DFT results

film of BeS(110) on polar orthorhombic ZrO<sub>2</sub>(100) by r²SCAN+rVV10 -> W<sub>sep</sub> 0.76 J m-2, shortest film–substrate distance 1.60 Å, interfacial dipole shift 0.56 eV